Calculated properties

Hf(OEt)4 adsorbed on amorphous SiO2 with 4.1 Si-CH3 per nm², associative (non-dissociative) adsorption at 0.34 nm⁻² by r2SCAN+rVV10 (remark: one small patch, and a learned potential made the glass) → shortest bond from adsorbate Hf to surface O 2.65 angstrom, largest Δr(Hf–O) upon adsorption 0.037 angstrom
HfI4 on O-terminated TiN(111), with 1 ML O in the next-layer N sites and 1/3 of the O atoms capped by H, associative (non-dissociative) adsorption at 1.08 nm⁻² by vdW-DF2 (remark: an idealized termination) → shortest bond from adsorbate Hf to surface O 2.08 angstrom
HfCp2Cl2 adsorbed on Ru(0001), with a quarter layer of O in hcp hollows (2×2), associative (non-dissociative) adsorption at 0.99 nm⁻² by rev-vdW-DF2 → shortest bond from adsorbate Hf to surface O 2.15 angstrom
HfF4 adsorbed at the bare (110) facet of RuO2, associative (non-dissociative) adsorption at 0.85 nm⁻² by rev-vdW-DF2 → shortest bond from adsorbate Hf to surface O 2.24 angstrom
HfBr4 adsorbate on a bare α-MoO3(010) slab, associative (non-dissociative) adsorption at 0.77 nm⁻² by r2SCAN+rVV10 → shortest bond from adsorbate Hf to surface O 2.35 angstrom, largest Δr(Br–Hf) upon adsorption 0.034 angstrom